Simulation summary

orthorhombic MnFePt2 [Pmmm, No. 47], transition: Néel; PBE force theorem, Monte Carlo; T_N (magnetic force theorem): 947 K
trigonal Mn2PI [P-3m1, No. 164], transition: Néel; PBE force theorem, Monte Carlo; T_N (magnetic force theorem): 370 K